Simulation summary

Calculations on NbMoSi4 (C2/m) (at 3 GPa) with r2SCAN+D3(BJ) yield a density of states within about 0.2 eV of the Fermi level of 0.258 states/eV per atom.

Calculations on Co2HfSi2 (I4/mmm) (at 2 GPa) with LDA yield a density of states within about 0.2 eV of the Fermi level of 0.473 states/eV per atom.

With LDA, we obtain for CsCl-type CoGa ([001] axis strained by +2%, remaining dimensions unchanged) (remark: doubtful: the average over energy may be far from the value at the Fermi level itself, and can even change the other way) a density of states within about 0.2 eV of the Fermi level of 0.664 states/eV per atom and a mean Fermi velocity of 2.791 10⁵ m/s.

Calculations on HfCoP (P-62m) with TPSS yield a density of states within about 0.2 eV of the Fermi level of 0.593 states/eV per atom.

With LDA, we obtain for ordered SrMg0.5Zn0.5 (R3m) (remark: doubtful: it relaxed to a cell whose proportions differ from the given one's by over 8%) a density of states within about 0.2 eV of the Fermi level of 1.017 states/eV per atom and a mean Fermi velocity of 3.103 10⁵ m/s.

With HSE12s, we obtain for A15 vanadium-gallium (Pm-3n) a density of states within about 0.2 eV of the Fermi level of 1.262 states/eV per atom.

Calculations on TaNbWMo (I4/mmm) (-1.5% biaxial strain in the (001) plane) with PBEsol yield a density of states within about 0.2 eV of the Fermi level of 0.581 states/eV per atom, an energy relative to the unstrained cell of 10.58 meV/atom and a mean in-plane stress, positive in tension of -6.786 GPa.

Calculations on AlRh2Si (P4/mmm) with optPBE-vdW yield a density of states within about 0.2 eV of the Fermi level of 0.346 states/eV per atom and a mean Fermi velocity of 5.558 10⁵ m/s.